| Compound | Symmetry | Theory | net magnetic moment μ [Bohr magnetons per atom] |
|---|---|---|---|
| Bi15AuO8F32 | P1 | r2SCAN+rVV10 | 0.00 |